Computed values

(2×1) phase of Br-covered Si(001), neutral Sn atom on Si's site, 2.36 nm² cell
functional: rev-vdW-DF2//r2SCAN+rVV10
remark: r2SCAN+rVV10 missed its lab check
E_seg, 9th → 6th layer (negative if favorable): -0.01 eV

(2×1) phase of Br-covered Si(001), neutral Pb atom on Si's site, 2.36 nm² cell
functional: HSE06-D3(BJ)//r2SCAN+rVV10
remark: r2SCAN+rVV10 missed its lab check
E_seg, 9th → 6th layer (negative if favorable): -0.01 eV

Si(001)-(2×1):H at −3.0% in-plane strain, neutral Ga atom on Si's site, 2.22 nm² cell
functional: r2SCAN+rVV10
remark: this method missed its lab check
energy to move the atom from the ninth to the sixth atomic layer, negative if favourable: 0.01 eV
segregation energy from the ninth atomic layer to the top atomic layer, with that site's H gone to the gas as ½ H2 (negative if favourable): -0.03 eV